First-principles data

Compound, Symmetry, Theory, Mean atomic volume [Å^3/atom]
K2ZrO2(O2), C2/c, r²SCAN, 17